Simulation summary

orthorhombic Al3B2Sb5 in Imm2 was studied in DFT-HSE06, where its calculated smallest direct gap equals 0.919 eV. Within r2SCAN+D3(BJ)-ATM, monoclinic CaSe2 in C2/c (remark: doubtful) is found to have a static dielectric constant of 17.7. Within PBEsol+DMFT, rhombohedral RuCuAl4 in R-3m is found to have a maximum long-time d-shell magnetic moment in the paramagnetic phase of 0.070 Bohr magnetons, a largest equal-time local magnetic moment of any d shell of 1.340 Bohr magnetons and a quasiparticle mass enhancement of 1.052. Within BEEF-vdW, tetragonal Ta5Nb3Se4 in I4mm is found to have a cell volume per atom of 19.8 Å^3/atom. Within PBEsol+D3(BJ), monoclinic GeP in C2/m is found to have an electronic density of states near the Fermi level (within about 0.4 eV) of 0.113 states/eV per atom. Within DFT-r2SCAN, Nb3W5 in Im-3m (remark: without LO-TO splitting) is found to have an ω_max(Γ) of 263 1/cm. Within DFT-PBEsol, rhombohedral Mg5Se3Te2 in R3m is found to have a bulk elastic modulus of 42 GPa. Within PET-MAD-S 1.6+D3(BJ) (machine-learned potential), monoclinic MgZnHgCl6 in Cm is found to have a bulk elastic modulus of 24 GPa. Bi2Ti4O11 in C2/m was studied in DFT-HSE06, where its cell parameter a equals 14.71 angstrom, its b-axis length equals 3.760 angstrom, its cell length c equals 10.15 angstrom, its ρ equals 6.328 g cm⁻³, its average nearest-neighbor distance equals 1.933 angstrom and its angle between the a and c axes of the conventional cell equals 132.8 degrees. In the lab, Bi2Ti4O11 (C2/c) shows a density of 6.1 g/cm³ (single crystal, pycnometric). LaLuSi2O7 in C2 was studied in MGGAC (remark: doubtful), where its harmonic mean of the directional hole effective masses equals 2.013 m_e. Within PET-OMat-S (machine-learned potential), cubic NbW in Fd-3m is found to have a total-energy difference E − E_Cmmm of -15.74 meV/atom. hexagonal Pd3Al in P6_3/mmc was studied in AM05, where its calculated energy band gap equals 0.00 eV. Within DFT-HSE06, hexagonal Ca3NAs in P6_3/mmc (remark: without LO-TO splitting) is found to have an ω_max(Γ) of 641 1/cm. Within PET-OMat-S+D3(BJ) (machine-learned potential), chalcopyrite MgGeAs2 is found to have a cell volume per atom of 24.6 Å^3/atom. Within BEEF-vdW, ZrPt3S8 in P-3m1 (on the lattice of Hf3ZrS8) is found to have a lowest zone-center optical phonon frequency (negative if imaginary) of -103.2 1/cm. tetragonal Nb2AlSb3 in P-4m2 was studied in rSCAN, where its formation enthalpy equals -0.34 eV atom⁻¹.